{"formula": "Ba2NbVO6", "sg": "I4/mmm", "xc": "r2SCAN+U", "mean phonon frequency (Ba) [cm-1]": 112, "mean phonon frequency (Nb) [cm-1]": 253, "mean phonon frequency (V) [cm-1]": 280, "mean phonon frequency (O) [cm-1]": 396}
{"formula": "CsCuS", "sg": "Cmcm", "xc": "r2SCAN+rVV10", "mean phonon frequency (Cs) [cm-1]": 54, "mean phonon frequency (Cu) [cm-1]": 148, "mean phonon frequency (S) [cm-1]": 219}
{"formula": "Fe2NiSi", "sg": "F-43m, cubic", "xc": "r²SCAN", "mean phonon frequency (Fe) [cm-1]": 237, "mean phonon frequency (Ni) [cm-1]": 199, "mean phonon frequency (Si) [cm-1]": 294}
{"formula": "RbZr2(PO4)3", "sg": "R-3c", "xc": "r²SCAN", "mean phonon frequency (Rb) [cm-1]": 71, "mean phonon frequency (Zr) [cm-1]": 235, "mean phonon frequency (P) [cm-1]": 655, "mean phonon frequency (O) [cm-1]": 496}
{"formula": "As3CsZn4", "sg": "P4/mmm, tetragonal", "xc": "r²SCAN", "mean phonon frequency [cm-1]": 121, "Debye temperature of the mean phonon frequency [K]": 232, "widest phonon gap [cm-1]": 10, "zero point energy [meV/atom]": 22.5, "isochoric specific heat at 298 K [J/(g K)]": 0.311}
{"formula": "DyGeSn", "sg": "Cmcm, orthorhombic", "xc": "r²SCAN", "mean phonon frequency (Dy) [cm-1]": 101, "mean phonon frequency (Sn) [cm-1]": 109, "mean phonon frequency (Ge) [cm-1]": 142}
{"formula": "Co5O8Sb", "sg": "C2/c, monoclinic", "xc": "r2SCAN+U", "mean phonon frequency [cm-1]": 350, "Debye temperature of the mean phonon frequency [K]": 672, "widest phonon gap [cm-1]": 0, "zero point energy [meV/atom]": 65.1, "isochoric specific heat at 298 K [J/(g K)]": 0.497}
{"formula": "Ge3In2O12Sr3", "sg": "Ia-3d, cubic", "xc": "r²SCAN", "mean phonon frequency (Sr) [cm-1]": 153, "mean phonon frequency (In) [cm-1]": 175, "mean phonon frequency (Ge) [cm-1]": 295, "mean phonon frequency (O) [cm-1]": 445}
{"formula": "PdNF", "sg": "P-1", "xc": "r2SCAN+rVV10", "mean phonon frequency [cm-1]": 370, "Debye temperature of the mean phonon frequency [K]": 710, "widest phonon gap [cm-1]": 1658, "zero point energy [meV/atom]": 68.9, "isochoric specific heat at 298 K [J/(g K)]": 0.433}
{"formula": "Bi2O6Zn", "sg": "P-31m, trigonal", "xc": "r²SCAN", "mean phonon frequency (Bi) [cm-1]": 148, "mean phonon frequency (Zn) [cm-1]": 123, "mean phonon frequency (O) [cm-1]": 407}
{"formula": "wurtzite BeTe", "sg": "P63mc", "xc": "r²SCAN", "mean phonon frequency (Be) [cm-1]": 438, "mean phonon frequency (Te) [cm-1]": 120}
{"formula": "B3H12KZn", "sg": "R3, rhombohedral", "xc": "r²SCAN", "mean phonon frequency (K) [cm-1]": 78, "mean phonon frequency (Zn) [cm-1]": 124, "mean phonon frequency (B) [cm-1]": 553, "mean phonon frequency (H) [cm-1]": 1295}
{"formula": "pyrochlore Mn2O7Tl2", "xc": "r2SCAN+U", "mean phonon frequency [cm-1]": 350, "Debye temperature of the mean phonon frequency [K]": 671, "widest phonon gap [cm-1]": 0, "zero point energy [meV/atom]": 65.0, "isochoric specific heat at 298 K [J/(g K)]": 0.335}
{"formula": "AlGaS4Sr", "sg": "P4/nbm, tetragonal", "xc": "r²SCAN", "mean phonon frequency (Sr) [cm-1]": 98, "mean phonon frequency (Ga) [cm-1]": 181, "mean phonon frequency (Al) [cm-1]": 345, "mean phonon frequency (S) [cm-1]": 247}
{"formula": "CsHg2Br5", "sg": "P21/m", "xc": "r2SCAN+rVV10", "mean phonon frequency (Cs) [cm-1]": 47, "mean phonon frequency (Hg) [cm-1]": 63, "mean phonon frequency (Br) [cm-1]": 95}
{"formula": "Ba3LaS6Sc", "sg": "R-3c, rhombohedral", "xc": "r2SCAN+rVV10", "mean phonon frequency (Ba) [cm-1]": 88, "mean phonon frequency (La) [cm-1]": 119, "mean phonon frequency (Sc) [cm-1]": 218, "mean phonon frequency (S) [cm-1]": 207}